Computed values

crystal & system & method & remark & result \\
\hline
reaction Cu(acac)2* → Cu(acac)* + acac* on Al-terminated θ-CuAl2(001) precovered with 1.6 CH3CH(CH2)CH3 per nm² & 1.83 nm² cell, acac: acetylacetonate & RPBE//rev-vdW-DF2 & a bond is so stretched that an adsorbate may be little more than its pieces; the layer rearranges into a lower form than its reference; a pose with a barely broken bond is lower; an adsorbed state may be short-lived; it may split as it lands; the surface itself rearranges; counts from the reactant's rearranged layer; no saddle, as the path falls straight to the products & energy of the proposed path's top above the adsorbed reactant 0.16 eV \\
bare Ru(0001) surface & tetrakis(dimethylamido)hafnium adsorbed on a full inhibitor layer of aniline (bound by aniline → C6H6N* + ½ H2; 1.9 per nm²), 1.57 nm² surface unit cell & transition-state theory on r²SCAN+rVV10 & not checked against measurements; with estimated vibrations & Arrhenius activation energy of molecular desorption (250 °C) 1.23 eV; log10 of the prefactor of molecular desorption in s⁻¹ (250 °C) 23.6; log10 of the rate constant of molecular desorption in s⁻¹ (150 °C) 8.9; log10 of the rate constant of molecular desorption in s⁻¹ (250 °C) 11.7 \\